Q: What does PW6B95-D3(BJ)//ωB97X-D3(BJ) give for the gas-phase reaction RuO4 + B(OH)(OSiH3)2 → RuO3(OB(OSiH3)2)(OH) (second reactant: a molecular model of boron's hydroxyl; surface modeled: silica) (remark: not checked against measurements)?
A: The activation enthalpy at 298 K relative to the separated reactants on the singlet surface is 123.8 kJ mol⁻¹.

Q: What does binary-encounter-Bethe (BEB) theory on Hartree-Fock orbitals with an ωB97M-V threshold give for gaseous Ni(C2H4) (name: (ethylene)nickel) (remark: not checked against measurements; its ionization threshold is unsure; Hartree-Fock's electronic state may differ from DFT's)?
A: The total electron-impact ionization cross section Q_ion(50 eV) is 8.03 Å², the total electron-impact ionization cross section Q_ion(70 eV) is 8.80 Å², the total electron-impact ionization cross section Q_ion(100 eV) is 8.99 Å², the total electron-impact ionization cross section Q_ion(200 eV) is 7.93 Å², the total electron-impact ionization cross section Q_ion(500 eV) is 5.21 Å² and the total electron-impact ionization cross section Q_ion(1000 eV) is 3.33 Å².